Simulation summary

cubic W2MoNi in Fm-3m, no. 225 by GGA-PBEsol => volume 14 Å³/atom
tetragonal NbPd5Si in P4/mmm, no. 123 by PET-OMat-S (machine-learned potential) => volume 16 Å³/atom